Simulation summary

m-HfO<sub>2</sub>, pair made of a S-for-O substitution and a F interstitial defect (S<sub>O</sub>–F<sub>i</sub>), charge 0, spin 1/2, on the O site with 3 Hf at a mean 2.08 Å, about C1 symmetry, nucleus: Hf with 7 O at 2.04 to 2.24 Å, 4.08 Å from the atom with the most spin by DFT-HSE06 (remark: this charge is never the stable one; the isotropic part lacks core polarization) => ¹⁷⁷Hf HFC principal value A<sub>ii</sub> (lowest in magnitude) 9.90 MHz, principal component of A(¹⁷⁷Hf) with the second-largest magnitude 10.1 MHz, hafnium-177 hyperfine interaction tensor eigenvalue farthest from zero 16.4 MHz